First-principles data

exchange reaction SiF2(CH3)2(g) + Al(CH3)3(g) → SiF(CH3)3(g) + Al(CH3)2F(g) by ωB97X-D3(BJ) -> molar reaction entropy ΔrS at T = 298 K and p = 1 bar 1.5 J/(mol K), ZPE contribution to the enthalpy of reaction 3.1 kJ mol⁻¹
the gas-phase protolysis Pt(MeCp)(CH3)2Cl + HCl → Pt(MeCp)(CH3)Cl2 + CH4 by ωB97X-D3(BJ) -> molar reaction entropy ΔrS at T = 298 K and p = 1 bar -8.9 J/(mol K), ZPE contribution to the enthalpy of reaction 6.5 kJ mol⁻¹
gas-phase formation of BBr(OH)2 and HBr from BBr2OH and H2O by protonolysis by ωB97X-D3(BJ) -> molar reaction entropy ΔrS at T = 298 K and p = 1 bar -15.2 J/(mol K), ZPE contribution to the enthalpy of reaction -2.2 kJ mol⁻¹
gas-phase oxidative addition MoHCp(CO)2 + CH3CH2I → MoH(C2H5)CpI(CO)2 by ωB97X-D3(BJ) -> molar reaction entropy ΔrS at T = 298 K and p = 1 bar -188.7 J/(mol K), ZPE contribution to the enthalpy of reaction 6.7 kJ mol⁻¹
gas-phase reaction WOF4(AsH3) → WOF4 + AsH3 by PBE0-D3(BJ) (remark: this method missed its lab check) -> ΔS of reaction at T = 298 K and p = 1 bar 134 J/(mol K)
the gas-phase protolysis GeCl4 + HN(CH3)2 → GeCl3N(CH3)2 + HCl by ωB97X-D3(BJ) -> molar reaction entropy ΔrS at T = 298 K and p = 1 bar -7.3 J/(mol K), ZPE contribution to the enthalpy of reaction -11.9 kJ mol⁻¹
gas-phase formation of Ta(NH2)2Cl3 and HCl from Ta(NH2)Cl4 and NH3 by protonolysis by ωB97X-D3(BJ) -> molar reaction entropy ΔrS at T = 298 K and p = 1 bar -0.9 J/(mol K), ZPE contribution to the enthalpy of reaction -10.0 kJ mol⁻¹
the gas-phase ligand exchange Ti(CH3)3Cl + Al(CH3)3 → Ti(CH3)4 + Al(CH3)2Cl by ωB97X-D3(BJ) -> molar reaction entropy ΔrS at T = 298 K and p = 1 bar -3.2 J/(mol K), ZPE contribution to the enthalpy of reaction -2.8 kJ mol⁻¹
the gas-phase protolysis MoHCl3 + H2 → MoH2Cl2 + HCl by ωB97X-D3(BJ) -> molar reaction entropy ΔrS at T = 298 K and p = 1 bar 30.7 J/(mol K), ZPE contribution to the enthalpy of reaction 3.5 kJ mol⁻¹
the gas-phase protolysis W(CH3)6 + CH3OH → W(CH3O)(CH3)5 + CH4 by ωB97X-D3(BJ) -> molar reaction entropy ΔrS at T = 298 K and p = 1 bar -22.3 J/(mol K), ZPE contribution to the enthalpy of reaction 1.3 kJ mol⁻¹
gas-phase formation of SiHI3 and HCl from SiHClI2 and HI by protonolysis by ωB97X-D3(BJ) -> molar reaction entropy ΔrS at T = 298 K and p = 1 bar -12.3 J/(mol K), ZPE contribution to the enthalpy of reaction 1.5 kJ mol⁻¹
reaction of PtCl2(CO)2 with Si2Cl6 to form Pt(SiCl3)Cl(CO)2 and SiCl4 in the gas phase by ωB97X-D3(BJ) -> molar reaction entropy ΔrS at T = 298 K and p = 1 bar -8.4 J/(mol K), ZPE contribution to the enthalpy of reaction -0.2 kJ mol⁻¹
gas-phase ligand exchange W((CH3)3CN)2(N(CH3)2)2 + SiH2Cl2 → W((CH3)3CN)2(N(CH3)2)Cl + SiH2ClN(CH3)2 by ωB97X-D3(BJ) -> molar reaction entropy ΔrS at T = 298 K and p = 1 bar 8.0 J/(mol K), ZPE contribution to the enthalpy of reaction 3.8 kJ mol⁻¹
the gas-phase protolysis SiH2ClOH + H2O → SiH2(OH)2 + HCl by ωB97X-D3(BJ) -> molar reaction entropy ΔrS at T = 298 K and p = 1 bar -14.2 J/(mol K), ZPE contribution to the enthalpy of reaction -5.0 kJ mol⁻¹
exchange reaction MoHCl3(g) + BH3(g) → MoH2Cl2(g) + BH2Cl(g) by ωB97X-D3(BJ) -> molar reaction entropy ΔrS at T = 298 K and p = 1 bar 20.6 J/(mol K), ZPE contribution to the enthalpy of reaction -1.3 kJ mol⁻¹
gas-phase ligand exchange SiH(N(CH3)2)3 + AlCl3 → SiHCl(N(CH3)2)2 + Al(N(CH3)2)Cl2 by ωB97X-D3(BJ) -> molar reaction entropy ΔrS at T = 298 K and p = 1 bar 18.6 J/(mol K), ZPE contribution to the enthalpy of reaction 2.0 kJ mol⁻¹
gas-phase abstraction reaction of Zn(C2H5)2 with CH3 to give Zn(C2H4)(C2H5) and CH4 by ωB97X-D3(BJ) -> molar reaction entropy ΔrS at T = 298 K and p = 1 bar -6.5 J/(mol K), ZPE contribution to the enthalpy of reaction 2.3 kJ mol⁻¹
gas-phase oxidative-addition pathway from Pt(CH2CHCH2)2 + GeH4 to PtH(CH2CHCH2)2(GeH3) by ωB97X-D3(BJ) -> molar reaction entropy ΔrS at T = 298 K and p = 1 bar -129.3 J/(mol K), ZPE contribution to the enthalpy of reaction 9.2 kJ mol⁻¹
gas-phase abstraction Ti(CH3CH(CH3)O)4 + OH → Ti(CH3CH(CH2)O)(CH3CH(CH3)O)3 + H2O by ωB97X-D3(BJ) -> molar reaction entropy ΔrS at T = 298 K and p = 1 bar 13.9 J/(mol K), ZPE contribution to the enthalpy of reaction -5.4 kJ mol⁻¹
the gas-phase abstraction Al(CH3CH(CH3)O)(CH3)2 + Cl → Al(CH3CH(CH3)O)(CH2)(CH3) + HCl by ωB97X-D3(BJ) -> molar reaction entropy ΔrS at T = 298 K and p = 1 bar 18.5 J/(mol K), ZPE contribution to the enthalpy of reaction -15.2 kJ mol⁻¹
the gas-phase oxidative addition Rh(EtCp) + CH3CH2I → Rh(C2H5)(EtCp)I by ωB97X-D3(BJ) -> molar reaction entropy ΔrS at T = 298 K and p = 1 bar -211.6 J/(mol K), ZPE contribution to the enthalpy of reaction 5.7 kJ mol⁻¹
gas-phase protolysis Pt(CH3)CpCl2 + HCl → PtCpCl3 + CH4 by ωB97X-D3(BJ) -> molar reaction entropy ΔrS at T = 298 K and p = 1 bar 9.8 J/(mol K), ZPE contribution to the enthalpy of reaction 5.1 kJ mol⁻¹
gas-phase formation of SiCl(NH2)3 and CH4 from SiCl(CH3)(NH2)2 and NH3 by protonolysis by ωB97X-D3(BJ) -> molar reaction entropy ΔrS at T = 298 K and p = 1 bar -18.2 J/(mol K), ZPE contribution to the enthalpy of reaction 0.7 kJ mol⁻¹
gas-phase reaction (EtCp)Rh(CO)₂ + HCl → RhCl(CO)2 + EtCpH, EtCpH: 1-ethylcyclopentadiene by ωB97X-D3(BJ) -> molar reaction entropy ΔrS at T = 298 K and p = 1 bar 46.8 J/(mol K), ZPE contribution to the enthalpy of reaction 8.0 kJ mol⁻¹